crystal & case & functional & remark & ΔE‡ relative to the adsorbed reactants [eV] & energy of the transition state with respect to the infinitely separated reactants [eV] & activation energy of the reverse reaction starting from the adsorbed products [eV] \\
\hline
Si(111) with a monolayer of H (one on each outermost Si atom) & etch step (*Si)GeHF2 + HF(g) → *SiH + GeHF3(g) (HF breaking the last Ge-Si back bond), simulation cell of 1.15 nm² & HSE06-D3(BJ)//r2SCAN+rVV10 with a ωB97M-V cluster correction & r2SCAN+rVV10 missed its lab check on barriers & 2.11 & 1.78 & 2.02 \\